DFT results

BaPbTiNbO₆ in I4/mmm, no. 139
functional: PBEsol+DMFT
computed bandgap energy: 0.00 eV

Ru₂GeSi in P2₁, no. 4
functional: DFT (r2SCAN)
lattice parameter a: 4.776 angstrom
lattice parameter b: 4.785 angstrom
lattice parameter c: 4.794 angstrom
density: 9.181 g/cm3
mean NN distance: 2.413 angstrom
β (conventional cell): 90.99 °